Calculations on a S-on-O substitution (S<sub>O</sub>) in monoclinic hafnium(IV) oxide (space group P2<sub>1</sub>/c, #14) (charge state +3, total spin 1/2, O site with CN = 3 (avg. O–Hf 2.08 Å), point group ≈ C1) with HSE06 (remark: this charge is never the stable one) yield a net spin on all the Hf atoms of 0.04 electrons, a net spin on all the O atoms of 0.47 electrons and a net spin on all the S atoms of 0.50 electrons.